First-principles data

| crystal | space group | case | functional | density of states within about 0.2 eV of the Fermi level [states/eV per atom] | spin polarisation near the Fermi level [%] | largest spin moment on one atom [μB] |
|---|---|---|---|---|---|---|
| TiVMn2B2 | Fmm2 | shear strain of +3% between the [010] and [100] directions | DFT-r2SCAN | 0.615 | 0.33 | 1.924 |